DFT results

* Ni5S (space group P-1, No. 2), constrained to the Pd5S lattice: DFT-HSE06 (remark: doubtful: the cells may differ in a second way, such as a distortion that only some of them made, so their differences needn't come from the stated change) density of states within about 0.2 eV of the Fermi energy 0.226 states/eV per atom, degree of spin polarisation around E_F -4.38 %, largest local magnetic moment (spin contribution) 0.985 μ_B
* SnTiS3Te (space group P3m1, No. 156): DFT-HSE06 density of states within about 0.2 eV of the Fermi energy 0.207 states/eV per atom
* Ta3Ti2W3 (space group Immm, No. 71), uniaxial [001] strain of -1.6%: HISS density of states within about 0.2 eV of the Fermi energy 0.686 states/eV per atom, strain energy per atom 3.352 meV atom⁻¹, applied uniaxial stress (σ > 0 for tension) -3.523 GPa
* V3Ga3Al2 (space group Pmmm): mBEEF density of states within about 0.2 eV of the Fermi energy 0.653 states/eV per atom
* ZrNiGe (space group P4/nmm, No. 129), at p = 15 GPa: PBEsol+SOC density of states within about 0.2 eV of the Fermi energy 0.497 states/eV per atom
* Ru3Ir4Co (space group Amm2), +3% uniaxial strain along [100]: DFT-r2SCAN density of states within about 0.2 eV of the Fermi energy 1.082 states/eV per atom, strain energy per atom 15.61 meV atom⁻¹, applied uniaxial stress (σ > 0 for tension) 11.94 GPa
* V7Mo2 (space group C2/m, No. 12): DFT-PBEsol density of states within about 0.2 eV of the Fermi energy 1.332 states/eV per atom
* PdNb2Te6 (space group C2/m, No. 12), uniaxial [010] strain of -3%: DFT-r2SCAN density of states within about 0.2 eV of the Fermi energy 0.219 states/eV per atom
* LaZnAl (space group P63mc, No. 186): BLYP density of states within about 0.2 eV of the Fermi energy 0.219 states/eV per atom
* Nb3W5 (space group Im-3m, No. 229), biaxially strained by -3.6% in the (001) plane: DFT-r2SCAN density of states within about 0.2 eV of the Fermi energy 0.438 states/eV per atom, strain energy per atom 65.07 meV atom⁻¹, mean in-plane stress σ_∥ (positive = tensile) -18.17 GPa
* TmAgTe2 (space group R-3m, No. 166): DFT-PBEsol (remark: doubtful) density of states within about 0.2 eV of the Fermi energy 2.523 states/eV per atom
* 2H-NbS2 (space group P63/mmc), +2% uniaxial strain along [11-20]: rMGGAC density of states within about 0.2 eV of the Fermi energy 0.911 states/eV per atom
* VRe (space group R-3m, No. 166): SOGGA density of states within about 0.2 eV of the Fermi energy 0.868 states/eV per atom, ⟨v_F⟩ 5.131 10⁵ m/s, ΔE (vs. Imma phase) 382.7 meV atom⁻¹
* NaCu3Se2 (space group R-3m), on the lattice of NaCu3Te2: DFT-r2SCAN density of states within about 0.2 eV of the Fermi energy 0.242 states/eV per atom
* YAu2Zn5 (space group Immm, No. 71), +1.5% biaxial strain parallel to (001), zero out-of-plane strain: DFT-r2SCAN density of states within about 0.2 eV of the Fermi energy 0.355 states/eV per atom, strain energy per atom 4.479 meV atom⁻¹, mean in-plane stress σ_∥ (positive = tensile) 2.694 GPa
* CsRb3Pb2Sb4 (space group Amm2): TASK (remark: doubtful) density of states within about 0.2 eV of the Fermi energy 0.775 states/eV per atom